Calculated properties

binary-encounter-Bethe (BEB) theory on Hartree-Fock orbitals with an ωB97M-V threshold gives gaseous CF3COF (name: trifluoroacetyl fluoride) (remark: not checked against measurements) an incident electron energy at maximum ionization cross section of 124 eV.
binary-encounter-Bethe (BEB) theory on Hartree-Fock orbitals with an ωB97M-V threshold gives gaseous EtCOOH (name: propionic acid) (remark: not checked against measurements) an incident electron energy at maximum ionization cross section of 88 eV.
binary-encounter-Bethe (BEB) theory on Hartree-Fock orbitals with an ωB97M-V threshold gives gaseous tBuCl (name: tert-butyl chloride) (remark: not checked against measurements) an incident electron energy at maximum ionization cross section of 74 eV.
binary-encounter-Bethe (BEB) theory on Hartree-Fock orbitals with an ωB97M-V threshold predicts that gaseous SnH3Cl (name: chlorotrihydridotin) (remark: not checked against measurements) has an incident electron energy at maximum ionization cross section of 62 eV.
binary-encounter-Bethe (BEB) theory on Hartree-Fock orbitals with an ωB97M-V threshold gives gaseous CH2F (name: fluoromethyl radical) (remark: not checked against measurements) an incident electron energy at maximum ionization cross section of 96 eV.
binary-encounter-Bethe (BEB) theory on Hartree-Fock orbitals with an ωB97M-V threshold gives gaseous C2HF5 (name: pentafluoroethane) (remark: not checked against measurements; its ionization threshold is unsure) an incident electron energy at maximum ionization cross section of 125 eV.
binary-encounter-Bethe (BEB) theory on Hartree-Fock orbitals with an ωB97M-V threshold gives gaseous tBu (name: tert-butyl radical) (remark: not checked against measurements) an incident electron energy at maximum ionization cross section of 74 eV.
binary-encounter-Bethe (BEB) theory on Hartree-Fock orbitals with an ωB97M-V threshold gives gaseous (CF3)2CO (name: hexafluoroacetone) (remark: not checked against measurements) an incident electron energy at maximum ionization cross section of 124 eV.
binary-encounter-Bethe (BEB) theory on Hartree-Fock orbitals with an ωB97M-V threshold predicts that gaseous CF3CH2OH (name: 2,2,2-trifluoroethanol) (remark: not checked against measurements) has an incident electron energy at maximum ionization cross section of 112 eV.
binary-encounter-Bethe (BEB) theory on Hartree-Fock orbitals with an ωB97M-V threshold predicts that gaseous Hthd (name: 2,2,6,6-tetramethyl-3,5-heptanedione (enol)) (remark: not checked against measurements) has an incident electron energy at maximum ionization cross section of 81 eV.
binary-encounter-Bethe (BEB) theory on Hartree-Fock orbitals with an ωB97M-V threshold gives gaseous C3F8 (name: octafluoropropane) (remark: not checked against measurements; its ionization threshold is unsure) an incident electron energy at maximum ionization cross section of 130 eV.
binary-encounter-Bethe (BEB) theory on Hartree-Fock orbitals with an ωB97M-V threshold predicts that gaseous CF3CF2CHF2 (name: 1,1,1,2,2,3,3-heptafluoropropane) (remark: not checked against measurements; its ionization threshold is unsure) has an incident electron energy at maximum ionization cross section of 126 eV.
binary-encounter-Bethe (BEB) theory on Hartree-Fock orbitals with an ωB97M-V threshold predicts that gaseous HCOOMe (name: methyl formate) (remark: not checked against measurements) has an incident electron energy at maximum ionization cross section of 92 eV.
binary-encounter-Bethe (BEB) theory on Hartree-Fock orbitals with an ωB97M-V threshold gives gaseous 4-FC6H4NH2 (name: 4-fluoroaniline) (remark: not checked against measurements) an incident electron energy at maximum ionization cross section of 81 eV.
binary-encounter-Bethe (BEB) theory on Hartree-Fock orbitals with an ωB97M-V threshold gives gaseous CH2CHO (name: vinoxy radical) (remark: not checked against measurements) an incident electron energy at maximum ionization cross section of 86 eV.
binary-encounter-Bethe (BEB) theory on Hartree-Fock orbitals with an ωB97M-V threshold gives gaseous CF3CH=CF2 (name: 1,1,3,3,3-pentafluoropropene) (remark: not checked against measurements) an incident electron energy at maximum ionization cross section of 117 eV.